Calculated properties

With DFT (r2SCAN), we obtain for HgMnS2 [R-3m] a nearest neighbours (Mn–S) of 2.35 Å and a nearest neighbours (Hg–S) of 3.20 Å.
Calculations on Ra4CeMn3O12 [R-3m, No. 166] with r²SCAN+U yield a nearest neighbours (Mn–O) of 1.89 Å, a nearest neighbours (Ce–O) of 2.23 Å and a nearest neighbours (Ra–O) of 2.91 Å.
With DFT (r2SCAN), we obtain for calcium selenate (CaSeO4) [P6422, No. 181] a nearest neighbours (Se–O) of 1.64 Å and a nearest neighbours (Ca–O) of 2.38 Å.
Calculations on Nb2Ge [I4/mcm] with DFT (r2SCAN) yield a nearest neighbours (Ge–Ge) of 2.66 Å and a nearest neighbours (Nb–Ge) of 2.68 Å.